Simulation summary

orthorhombic manganese iron boride MnFeB2 in Amm2, (010)-oriented surface, 4.3 Å thick film; r2SCAN; E_surf 3.27 J/m^2
Rh3CuAl2 in P4/mmm, neutral Al vacancy, 24-atom cell, from the pure elements; r2SCAN+rVV10; E_form 4.35 eV
rhombohedral yttrium indium phosphide Y2InP in R-3m, (11-20)-oriented surface, 7.7 Å thick film; PBEsol; E_surf 1.23 J/m^2
monoclinic barium strontium zinc oxide BaSr2Zn3O6 in C2; HSE06; density ρ 5.304 g/cc; mean NN distance 2.076 Å; lattice constant a 10.03 Å; b-axis lattice constant 5.708 Å; cell parameter along the c axis 6.614 Å; angle between the a and c axes of the conventional cell 90.78 deg